Calculated properties

## Hg2Cd2ZnSe5 (I-4m2)
r²SCAN+rVV10 results
magnetization M: 0.00 μB per atom

## Cs$_7$RbMg$_4$(SeO$_4$)$_8$·24H$_2$O (No. 1)
HSE06 results
calculated SOC-corrected band gap: 6.18 eV